Simulation summary

DFT (r2SCAN) gives monoclinic InLaO3 (P21/m) (at 300 kelvin) an a-axis lattice thermal conductivity of 5.7 W/(m K), a lattice contribution to the b-axis thermal conductivity of 8.7 W/(m K) and a c-axis lattice thermal conductivity of 3.7 W/(m K).
r²SCAN+rVV10 and r²SCAN predicts that monoclinic In2Te3 (Cc) has a frequency of the strongest IR mode of 140 cm-1, a band strength A of the most intense IR absorption of 152 km/mol, a total IR intensity of 659 km/mol and a highest infrared-active longitudinal optical mode frequency of 197 cm-1.
DFT (r2SCAN) gives hexagonal GePdTi (P-62m) a F_vib including zero-point energy at 50 K of 32 meV atom⁻¹, a F_vib including zero-point energy at 100 K of 28 meV atom⁻¹, a F_vib including zero-point energy at 200 K of 11 meV atom⁻¹, a F_vib including zero-point energy at 298 K of -18 meV atom⁻¹, a F_vib including zero-point energy at 600 K of -149 meV atom⁻¹ and a F_vib including zero-point energy at 1000 K of -381 meV atom⁻¹.
hybrid DFT (HSE06) gives rhombohedral Se2TlTm (R-3m) a S_undoped(900 K) of 363 μV K⁻¹.